Calculations on tris(acetylacetonato)iridium adsorbed on a full inhibitor layer of (dimethylamino)trimethylsilane (bound by SiMe3(NMe2) + H* → SiC3H9* + C2H7N; 0.7 per nm²) on methylated amorphous SiO2 with 2.8 Si-CH3/nm² and 1.4 OH/nm² (model of SiOCH) (simulation cell cross-section 1.45 nm²) with transition-state theory on r2SCAN+rVV10 (remark: not checked against measurements; crowded by its periodic images; one patch of a glass that a learned potential made; the slab may have a lower form; with estimated vibrations) yield an Arrhenius activation energy of molecular desorption at 250 °C of 0.87 eV, a log10(A_des / s⁻¹) for molecular desorption at 250 °C of 18.9, a log10 of the rate coefficient for molecular desorption in s⁻¹ at 150 °C of 8.5, a log10 of the rate coefficient for molecular desorption in s⁻¹ at 250 °C of 10.5 and a log10 of the rate coefficient for molecular desorption in s⁻¹ at 350 °C of 11.8.